First-principles data

trigonal SrMg₂Sb₂ (space group P3̄m1), Sb vacancy (V_Sb)
functional: r2SCAN+rVV10 with HSE06 band edges
remark: further charges may be stable
transition level above valence band (+2/+1): 0.07 eV
transition level below conduction band (+2/+1): 1.43 eV
transition level above valence band (+1/0): 1.48 eV
transition level below conduction band (+1/0): 0.02 eV

hexagonal BaAgSb (space group P6₃/mmc), (0001)-oriented surface, outermost layer a half layer of Ba, subsurface AgSb, from the bulk band edges
functional: hybrid DFT (HSE06)
remark: The ionisation energy lies outside the usual range, so it may be wrong
ionization potential: 1.07 eV

monoclinic Li₂HfO₃ (space group C2/c), Hf vacancy (V_Hf), at the allowed chemical potentials that minimize its formation energy
functional: r2SCAN with HSE06 band edges
formation energy with Fermi level in mid gap: 1.36 eV

orthorhombic TiF₄ (space group Pnma), Li in an interstitial position (Liᵢ), at the allowed chemical potentials that minimize its formation energy
functional: r2SCAN+rVV10 with HSE06 band edges
remark: further charges may be stable
formation energy with Fermi level at valence band top (charge +1): -5.67 eV
formation energy with Fermi level at valence band top (charge -1): 6.99 eV

weberite-type Ca₂Sb₂O₇, F substituting for O (F_O), lattice site 8h, frac. coords 0 0.09 0.27, in the growth limit where the defect forms most readily
functional: r2SCAN with HSE06 band edges
formation energy with Fermi level at valence band top (charge +1): -2.40 eV
formation energy with Fermi level at valence band top (charge -1): 4.26 eV

Y2CuFeO6 (space group P21/c), (11-3) surface, ending in O over 3 O, from the bulk band edges
functional: hybrid DFT (HSE06)
electron affinity: 4.89 eV

monoclinic Pb₂NbO₂(SeO₃)₂Cl (space group P2₁), F substituting for O (F_O), 2a site, fractional coordinates 0.33, 0.51, 0.76, growth limit where the defect forms most readily
functional: r2SCAN with HSE06 band edges
remark: further charges may be stable
formation energy with Fermi level in mid gap: 0.01 eV

PbₓV₁₋ₓO (x = 0.625) (space group P4/nmm), substitutionally disordered alloy
functional: r2SCAN+rVV10
remark: The cell didn't keep the structure that is given, since its atoms moved up to 1.7 Å from their sites, so its values are those of a distorted form
energy of formation: -1.46 eV per atom

orthorhombic CaNi₅Si₂ (space group Immm), (011)-oriented surface, outermost layer a half layer of Ca, subsurface Ni
functional: DFT (r2SCAN)
work function: 2.84 eV

monoclinic PtGe₂Te₂S₂ (space group C2/m)
functional: hybrid DFT (HSE06)
calculated layer band gap: 1.51 eV

wurtsalt ZnZrN₂ (space group P3m1), N vacancy (V_N), Wyckoff position 1c at (2/3, 1/3, 0.19)
functional: r2SCAN with HSE06 band edges
remark: further charges may be stable
unpaired electrons (charge +3): 0.00
unpaired electrons (charge +2): 1
unpaired electrons (charge +1): 0.00
unpaired electrons (charge 0): 1
unpaired electrons (charge -1): 0.00
unpaired electrons (charge -2): 1

LiBS2O8 (space group Pc), (021) surface, ending in 2 O (out of 3 O) over half a plane of O and O, from the bulk band edges
functional: hybrid DFT (HSE06)
electron affinity: 1.78 eV